{"formula": "Sn₂NbHfS₄Se₄", "sg": "#2", "xc": "rVV10", "average DOS within approximately ±0.4 eV of the Fermi level [states/eV per atom]": 0.321, "max. Γ phonon freq. (computed cell) [1/cm]": 277.8}
{"formula": "ordered Sr₀.₅Ca₁.₅Ag₃In", "sg": "#6", "xc": "PBEsol", "average DOS within approximately ±0.4 eV of the Fermi level [states/eV per atom]": 0.525, "G_H [GPa]": 17.67, "aggregate Young's modulus Y (VRH) [GPa]": 47.78, "max. Γ phonon freq. (computed cell) [1/cm]": 180.1, "mixing enthalpy with respect to Cm Sr₂Ag₃In and Cm Ca₂Ag₃In [meV atom⁻¹]": 3.770, "Poisson's ratio from the Hill-averaged bulk and shear moduli": 0.352}
{"formula": "fluorite-type NiSi₂", "xc": "PBEsol", "average DOS within approximately ±0.4 eV of the Fermi level [states/eV per atom]": 0.277}
{"formula": "GaAl₂Zr₆C₃", "sg": "#12", "xc": "PBEsol", "average DOS within approximately ±0.4 eV of the Fermi level [states/eV per atom]": 0.416}
{"formula": "Sn₂Te₃", "sg": "#12", "xc": "HSEsol", "average DOS within approximately ±0.4 eV of the Fermi level [states/eV per atom]": 0.419}
{"formula": "Co₂GdSi₂", "sg": "#139", "xc": "PBEsol+U", "average DOS within approximately ±0.4 eV of the Fermi level [states/eV per atom]": 0.612, "maximum local spin moment [Bohr magnetons]": 6.930}
{"formula": "Nb₅VN₆", "sg": "#189", "xc": "r2SCAN+D3(BJ)", "average DOS within approximately ±0.4 eV of the Fermi level [states/eV per atom]": 0.219}
{"formula": "ordered In₁.₅Al₁.₅NSb₂", "sg": "#156", "xc": "r²SCAN", "average DOS within approximately ±0.4 eV of the Fermi level [states/eV per atom]": 0.191}
{"formula": "SnHfSe₄", "sg": "#2", "xc": "vdW-DF-cx", "average DOS within approximately ±0.4 eV of the Fermi level [states/eV per atom]": 0.294}
{"formula": "Mo6IrPt", "sg": "Pm-3", "xc": "r2SCAN+rVV10", "average DOS within approximately ±0.4 eV of the Fermi level [states/eV per atom]": 1.064}
{"formula": "Ga₂AlLa₃Mg₃Si₃", "sg": "#5", "xc": "mBEEF", "average DOS within approximately ±0.4 eV of the Fermi level [states/eV per atom]": 0.367}
{"formula": "Hg₃AgMg₂", "sg": "#166", "xc": "r²SCAN", "average DOS within approximately ±0.4 eV of the Fermi level [states/eV per atom]": 0.304, "max. Γ phonon freq. (computed cell) [1/cm]": 203.1}
{"formula": "ordered MnRu₂Al₁.₅In₁.₅", "sg": "#139", "case": "constrained to the Mn₂Fe₄Al₃In₃ lattice", "xc": "HSE06", "average DOS within approximately ±0.4 eV of the Fermi level [states/eV per atom]": 0.445, "spin polarization near the Fermi level [%]": -34.99, "maximum local spin moment [Bohr magnetons]": 4.403}
{"formula": "Rh₃V", "sg": "#166", "xc": "revTPSS", "average DOS within approximately ±0.4 eV of the Fermi level [states/eV per atom]": 0.722}
{"formula": "CaPdGa2Sn", "sg": "Fmm2", "xc": "mBEEF", "average DOS within approximately ±0.4 eV of the Fermi level [states/eV per atom]": 0.346}
{"formula": "Pd₂Si", "sg": "#139", "xc": "TPSS", "average DOS within approximately ±0.4 eV of the Fermi level [states/eV per atom]": 0.458}
{"formula": "MgMnPt2", "sg": "Pmmm", "case": "+1.5% uniaxial strain along [110]", "xc": "AM05", "average DOS within approximately ±0.4 eV of the Fermi level [states/eV per atom]": 0.361, "maximum local spin moment [Bohr magnetons]": 3.822}
{"formula": "Rh₆Os₃NbTa₂", "sg": "#12", "xc": "PBEsol", "average DOS within approximately ±0.4 eV of the Fermi level [states/eV per atom]": 0.687, "G_H [GPa]": 174.0, "aggregate Young's modulus Y (VRH) [GPa]": 440.4, "max. Γ phonon freq. (computed cell) [1/cm]": 241.1, "mixing enthalpy with respect to P4/mmm TaOsRh₂ and P4/mmm NbOsRh₂ [meV atom⁻¹]": -0.054, "Poisson's ratio from the Hill-averaged bulk and shear moduli": 0.265}
{"formula": "GaV₅", "sg": "#10", "xc": "LDA", "average DOS within approximately ±0.4 eV of the Fermi level [states/eV per atom]": 1.077}
{"formula": "LiMgSc2Pt2", "sg": "P-1", "xc": "HISS+SOC", "average DOS within approximately ±0.4 eV of the Fermi level [states/eV per atom]": 0.467, "mixing enthalpy with respect to Cmcm MgScPt and Cmcm LiScPt [meV atom⁻¹]": 0.163}
{"formula": "Pd4ZnCuAl2", "sg": "Cmmm", "xc": "r2SCAN+SOC", "average DOS within approximately ±0.4 eV of the Fermi level [states/eV per atom]": 0.321}
{"formula": "AuPd₂Zr", "sg": "#69", "xc": "r2SCAN+D3(BJ)", "average DOS within approximately ±0.4 eV of the Fermi level [states/eV per atom]": 0.313}
{"formula": "TiVMoCo", "sg": "Imm2", "xc": "vdW-DF2", "average DOS within approximately ±0.4 eV of the Fermi level [states/eV per atom]": 0.961}
{"formula": "SnAgY", "sg": "#187", "xc": "PBEsol", "average DOS within approximately ±0.4 eV of the Fermi level [states/eV per atom]": 0.391, "G_H [GPa]": 46.89, "aggregate Young's modulus Y (VRH) [GPa]": 117.7, "elastic constant C11 [GPa]": 158.5, "elastic constant C12 [GPa]": 70.46, "elastic constant C13 [GPa]": 46.62}
{"formula": "CoFeTe₂", "sg": "#164", "xc": "SOGGA", "average DOS within approximately ±0.4 eV of the Fermi level [states/eV per atom]": 0.983, "max. Γ phonon freq. (computed cell) [1/cm]": 253.1}
{"formula": "ordered PtS₀.₅Se₁.₂₅Te₀.₂₅", "sg": "#156", "case": "biaxially strained by +1.5% in the (0001) plane, cell otherwise fixed", "xc": "r2SCAN+rVV10", "average DOS within approximately ±0.4 eV of the Fermi level [states/eV per atom]": 0.257}
{"formula": "Sr8CoIrAu2", "sg": "I4/mmm", "xc": "PBEsol", "average DOS within approximately ±0.4 eV of the Fermi level [states/eV per atom]": 0.770, "G_H [GPa]": 11.01, "aggregate Young's modulus Y (VRH) [GPa]": 29.33, "max. Γ phonon freq. (computed cell) [1/cm]": 150.7, "mixing enthalpy with respect to P4/mmm Sr₄IrAu and P4/mmm Sr₄CoAu [meV atom⁻¹]": -0.454, "Poisson's ratio from the Hill-averaged bulk and shear moduli": 0.332}
{"formula": "Ir₂CoV₃", "sg": "#12", "xc": "PBEsol", "average DOS within approximately ±0.4 eV of the Fermi level [states/eV per atom]": 1.129, "G_H [GPa]": 109.6, "aggregate Young's modulus Y (VRH) [GPa]": 290.8, "max. Γ phonon freq. (computed cell) [1/cm]": 262.9, "Poisson's ratio from the Hill-averaged bulk and shear moduli": 0.327, "longitudinal acoustic velocity (polycrystalline average) [km s⁻¹]": 5.747}
{"formula": "Ga₆PtRhLa₂", "sg": "#38", "xc": "HISS", "average DOS within approximately ±0.4 eV of the Fermi level [states/eV per atom]": 0.406, "mixing enthalpy with respect to I4mm LaPtGa₃ and I4mm LaRhGa₃ [meV atom⁻¹]": 2.073}
{"formula": "Sn2S3", "sg": "C2/m", "xc": "HSE06", "average DOS within approximately ±0.4 eV of the Fermi level [states/eV per atom]": 0.315}
{"formula": "Sn", "sg": "Fmmm", "xc": "WC", "average DOS within approximately ±0.4 eV of the Fermi level [states/eV per atom]": 0.550}
{"formula": "Pt₉TiHf₂", "sg": "#164", "xc": "r²SCAN", "average DOS within approximately ±0.4 eV of the Fermi level [states/eV per atom]": 0.424}